Crystal, Symmetry, System, Theory, Remark, Result
Pt2Al3, P-3m1, "(10-10) top surface, current along [-12-10], single crystal with fully diffuse surfaces", r2SCAN + a Boltzmann size-effect model, not checked against measurements; its bulk resistivity comes from a calculation that missed its lab check, electrical resistivity as a 5 nm thin film at 295 K 17.1 μΩ cm; electrical resistivity as a 10 nm thin film at 295 K 11.8 μΩ cm; electrical resistivity as a 20 nm thin film at 295 K 8.63 μΩ cm
tetragonal YRu2Si2, I4/mmm, "Fuchs–Sondheimer p = 0, no grain-boundary scattering, averaged over orientations", r2SCAN + SOC + a Boltzmann size-effect model, not checked against measurements; its bulk resistivity comes from a calculation that missed its lab check, electrical resistivity as a 5 nm thin film at 295 K 29.6 μΩ cm; electrical resistivity as a 10 nm thin film at 295 K 22.9 μΩ cm; electrical resistivity as a 20 nm thin film at 295 K 19.3 μΩ cm; electrical resistivity as a 50 nm thin film at 295 K 17.3 μΩ cm
rhombohedral Mg2Ni3P, R-3m, "(11-20) single crystal, in-plane transport perpendicular to [1-10-1], fully diffuse surface scattering (p = 0)", r2SCAN + a Boltzmann size-effect model, not checked against measurements; its bulk resistivity comes from a calculation that missed its lab check, electrical resistivity as a 5 nm thin film at 295 K 32.3 μΩ cm; electrical resistivity as a 10 nm thin film at 295 K 25.7 μΩ cm; electrical resistivity as a 20 nm thin film at 295 K 22.3 μΩ cm
B2 MgAg, Pm-3m, "(001) top surface, current along [100], single crystal with fully diffuse surfaces", r2SCAN + a Boltzmann size-effect model, not checked against measurements; its bulk resistivity comes from a calculation that missed its lab check, electrical resistivity as a 5 nm thin film at 295 K 11.6 μΩ cm; electrical resistivity as a 10 nm thin film at 295 K 7.89 μΩ cm; electrical resistivity as a 20 nm thin film at 295 K 5.85 μΩ cm